Computed values

Crystal & Space group & System & Functional & Remark & Formation energy [eV] \\
\hline
BaMoSbO6 & P312, no. 149 & neutral native Sb interstitial (Sb_i), 27-atom cell, from the pure elements & GGA-PBEsol & doubtful: the cell isn't fully relaxed & 3.51 \\
In3P2As & Pm, no. 6 & neutral native In interstitial (In_i), 24-atom cell, from the pure elements & HSE & doubtful: it includes the strain energy of another functional's geometry & 4.00 \\
ordered Mg2Sn0.5Si0.5O4 & C2/m, no. 12 & neutral native Si interstitial (Si_i), 28-atom cell, from the pure elements & SCAN+rVV10 & doubtful: it includes the strain energy of another functional's geometry & 4.31 \\
PbMn2I6 (lead manganese iodide) & C2/m, no. 12 & neutral I vacancy (V_I) (next to 1 Mn and 2 Pb), 36-atom cell, from the pure elements & MACE-MPA-0+D3(BJ) (machine-learned potential) & - & 2.14 \\